Calculated properties

1. fluorine-passivated wurtzite ZnO(10$\bar{1}$0) with 11.9 fluorine atoms per nm², ligand transfer F* + Al(CH3)3 → CH3* + AlF(CH3)2, which hands CH3 to a top Zn atom (originally bonded to 4 F and 1 O; already with 1 CH3 in place of as many F; already 4.5 Å from its original site), surface unit cell of 1.34 nm²: r²SCAN+rVV10 (remark: the surface is metastable, as it has a lower form) new C–Zn bond length in the product 2.12 angstrom